Simulation summary

crystal & space group & system & method & remark & principal ⁶⁷Zn hyperfine value (smallest in size) [MHz] & principal ⁶⁷Zn hyperfine value (middle in size) [MHz] & principal ⁶⁷Zn hyperfine value (largest in size) [MHz] \\
\hline
wurtzite ZnO & P63mc & Ag on Zn's site next to F on O's site, charge +1, spin 1/2, about Cs symmetry, nucleus: Zn with 4 O at 1.96 to 1.99 Å, 3.25 Å from the atom with the most spin, mean of 2 alike & HSE06 hybrid DFT & the isotropic part lacks core polarization & -4.60 & -4.79 & -5.94 \\